First-principles data

Calculations on apatite-type Sr5(PO4)3Br with r²SCAN yield a strongest infrared line of 1008 cm-1, a strongest infrared line's intensity of 4552 km/mol, a total infrared intensity of 11944 km/mol and a highest polar longitudinal frequency of 1095 cm-1.
With r2SCAN+SOC, we obtain for p-type carriers in Pt3Bi2S2 (No. 199) (remark: The undoped crystal's own electrons and holes change the coefficient by 10 μV/K or more up to 10²¹ per cm³ at 300 K, up to 10²¹ at 600 K and up to 10²¹ at 900 K, and the second set's often at heavier doping and lower temperature too. Those values, of which some even have their sign reversed, hang on the overlap, and on giving electrons and holes the same relaxation time. r2SCAN can close a real gap) a Seebeck coefficient at 900 K (doping 1e+18 per cm³) of -13 μV/K, a Seebeck coefficient at 900 K (doping 1e+19 per cm³) of -13 μV/K, a Seebeck coefficient at 900 K (doping 1e+20 per cm³) of -14 μV/K and a Seebeck coefficient at 900 K (doping 1e+21 per cm³) of -11 μV/K.
With r²SCAN, we obtain for Heusler Co2TiSn (No. 225) a rms displacement along one axis at 298 K (Co) of 0.069 Å, a rms displacement along one axis at 298 K (Ti) of 0.063 Å and a rms displacement along one axis at 298 K (Sn) of 0.062 Å.
With PBEsol+U, we obtain for CuMoO4-III (P-1) a static dielectric constant of 17.1.